DFT results

rSCAN run on Hf₃Si (hafnium silicide) [Pm3̄m, no. 221] (remark: doubtful) finished: density of states within about 0.2 eV of the Fermi level = 0.674 states/eV per atom
PBEsol run on Cu3Au-type Mn₃Ge, under biaxial strain of -1% in the (001) plane (remark: without LO-TO splitting) finished: top optical phonon = 312 cm⁻¹
PBEsol run on AgScS₂ (silver scandium sulfide) [P4̄m2, no. 115] finished: mean electron mass = 1.54 electron masses
BLYP run on ordered Cs₀.₅K₀.₅TaO₃ [Fm3̄m, no. 225] (remark: doubtful) finished: hole mass (harmonic mean over directions) = 1.433 m_e
MACE-MPA-0+D3(BJ) (machine-learned potential) run on Ba₃SSe₂ [P3̄m1, no. 164] (remark: without LO-TO splitting) finished: top optical phonon = 214 cm⁻¹
PET-OMat-S (machine-learned potential) run on intermetallic YCd₂ [P6/mmm, no. 191] finished: lowest optical phonon at the zone centre (negative if imaginary) = 66.13 cm⁻¹
r²SCAN+D4 run on Ag2CuGaF6 [C2/m] finished: calculated smallest direct gap = 1.645 eV
r²SCAN run on ordered Mg₀.₂Cd₀.₈S [I4̄, no. 82] finished: volume = 25 Å³ per atom
HSEsol run on Rb2ZrCl6 [R-3] finished: calculated smallest direct gap = 4.788 eV
r²SCAN run on SrCuGe (strontium copper germanide) [P6₃/mmc, no. 194], under biaxial strain of +1.6% in the (112̄0) plane finished: volume = 24 Å³ per atom
PBEsol run on ordered Li₀.₅Na₀.₅NbO₃ [Pmm2, no. 25] finished: volume = 12 Å³ per atom
PET-OMat-S+D3(BJ) (machine-learned potential) run on ordered Cs₀.₂₅Rb₀.₂₅K₀.₅Cl [P2/m, no. 10] finished: lowest optical phonon at the zone centre (negative if imaginary) = 38.64 cm⁻¹
MACE-MPA-0 (machine-learned potential) run on MnIrTe (manganese iridium telluride) [F4̄3m, no. 216] finished: bulk modulus = 124 GPa
PBEsol run on ZrSrSi₂O₇ [C2, no. 5], under biaxial strain of +2% in the (001) plane finished: calculated smallest direct gap = 4.553 eV
r²SCAN+D3(BJ) run on Sn₂TiS₃Se₃ [R3, no. 146] finished: lowest optical phonon at the zone centre (negative if imaginary) = 61.52 cm⁻¹
PBEsol run on intermetallic Y₂AuPd [Fm3̄m, no. 225] finished: elastic Debye temperature = 223.4 K
r²SCAN run on yttrium orthoaluminate [R3̄, no. 148] finished: mean electron mass = 2.08 electron masses
DD-r²SCANH run on ordered Cs₀.₅Rb₀.₅ZnI₃ [Cm, no. 8] finished: calculated band gap = 5.6 eV
GW (G0W0@HSE06) run on zirconium germanate [I4₁md, no. 109], constrained to the ZrPbO₄ lattice finished: calculated band gap = 3.0 eV
r²SCAN run on LaZrTaO6 [P-31c] finished: mean electron mass = 1.87 electron masses
N12 run on La₂AsSe [P4/mmm, no. 123] finished: density of states within about 0.2 eV of the Fermi level = 0.501 states/eV per atom, mean Fermi velocity = 5.117 10⁵ m/s, shear modulus (Hill average) = 38.83 GPa, Young's modulus (Hill average) = 98.31 GPa, elastic constant C11 = 118.6 GPa, elastic constant C12 = 70.50 GPa
PBEsol run on MgCrCl₆ (magnesium chromium chloride) [R3̄, no. 148] finished: transverse speed of sound in a polycrystal = 2.738 km/s, elastic Debye temperature = 328.8 K
PBEsol run on Y₂La₂O₄TeSe [Amm2, no. 38] finished: bulk modulus = 80 GPa
TPSS run on SiGe [P-3m1], +0.75% biaxial strain in the (0001) plane finished: energy relative to the unstrained cell = -1.811 meV/atom, mean in-plane stress, positive in tension = 1.539 GPa